{"formula": "cubic potassium zinc fluoride (110) on hexagonal indium nitride (11-20)", "xc": "r²SCAN+rVV10 with HSE06 band edges", "VBM of the film relative to the substrate [eV]": -2.38, "CBM of the film relative to the substrate [eV]": 3.31}
{"formula": "cubic barium stannate (100) on PbFCl-type lanthanum fluorosulfide (001)", "xc": "r²SCAN+rVV10 with HSE06 band edges", "VBM of the film relative to the substrate [eV]": -0.377, "CBM of the film relative to the substrate [eV]": -0.146}
{"formula": "Fm-3m MgS(100) on Pcca BiGaO3(010), fit 3", "xc": "r²SCAN+rVV10 with HSE06 band edges", "VBM of the film relative to the substrate [eV]": -0.557, "CBM of the film relative to the substrate [eV]": 0.337}
{"formula": "cubic strontium zirconate (110) on cubic gallium arsenide (110)", "xc": "r²SCAN+rVV10 with HSE06 band edges", "VBM of the film relative to the substrate [eV]": -3.16, "CBM of the film relative to the substrate [eV]": 0.384}
{"formula": "orthorhombic gadolinium scandate (001) on orthorhombic lanthanum scandate (001), lattice match 2", "xc": "r²SCAN+rVV10 with HSE06 band edges", "remark": "4f levels left out", "VBM of the film relative to the substrate [eV]": 0.227, "CBM of the film relative to the substrate [eV]": 0.671}
{"formula": "cubic barium oxide (100) on tetragonal thorium oxysulfide (001)", "xc": "r²SCAN+rVV10 with HSE06 band edges", "VBM of the film relative to the substrate [eV]": 1.23, "CBM of the film relative to the substrate [eV]": 2.61}
{"formula": "cubic strontium fluoride (111) on antifluorite sodium telluride (110), lattice match 2", "xc": "r²SCAN+rVV10 with HSE06 band edges", "VBM of the film relative to the substrate [eV]": -5.01, "CBM of the film relative to the substrate [eV]": 1.34}
{"formula": "rhombohedral alumina(0001) on trigonal magnesium iodide (0001)", "xc": "r²SCAN+rVV10 with HSE06 band edges", "VBM of the film relative to the substrate [eV]": -0.805, "CBM of the film relative to the substrate [eV]": 3.25}
{"formula": "orthorhombic perovskite yttrium scandate (001) on orthorhombic perovskite barium titanate (010)", "xc": "r²SCAN+rVV10 with HSE06 band edges", "VBM of the film relative to the substrate [eV]": 0.517, "CBM of the film relative to the substrate [eV]": 3.30}
{"formula": "B3 aluminum antimonide (110) on trigonal calcium magnesium nitride (0001)", "xc": "r²SCAN+rVV10 with HSE06 band edges", "VBM of the film relative to the substrate [eV]": 0.411, "CBM of the film relative to the substrate [eV]": -1.34}
{"formula": "P63mc BeO(0001)B on Fm-3m Li2O(111), fit 2", "xc": "r²SCAN+rVV10 with HSE06 band edges", "VBM of the film relative to the substrate [eV]": -2.24, "CBM of the film relative to the substrate [eV]": 0.687}
{"formula": "P63mc GaN(11-20) on Pnma Sr2Sn(100)", "xc": "r²SCAN+rVV10 with HSE06 band edges", "VBM of the film relative to the substrate [eV]": -2.09, "CBM of the film relative to the substrate [eV]": 0.585}
{"formula": "cubic silicon(110) on rhombohedral RbHoO2(10-14), lattice match 3", "xc": "r²SCAN+rVV10 with HSE06 band edges", "remark": "4f levels left out", "VBM of the film relative to the substrate [eV]": 2.89, "CBM of the film relative to the substrate [eV]": -1.06}
{"formula": "rhombohedral alumina(01-12) on orthorhombic RbO(011), lattice match 2", "xc": "r²SCAN+rVV10 with HSE06 band edges", "VBM of the film relative to the substrate [eV]": -4.96, "CBM of the film relative to the substrate [eV]": -0.259}
{"formula": "rhombohedral GST124(0001) on cubic strontium oxide (100)", "xc": "r²SCAN+rVV10 with HSE06 band edges", "VBM of the film relative to the substrate [eV]": 0.809, "CBM of the film relative to the substrate [eV]": -3.74}
{"formula": "tetragonal AlGaAs2(100) [zincblende (110)] on defect chalcopyrite zinc aluminum telluride (100)", "xc": "r²SCAN+rVV10 with HSE06 band edges", "VBM of the film relative to the substrate [eV]": 0.459, "CBM of the film relative to the substrate [eV]": 0.0129}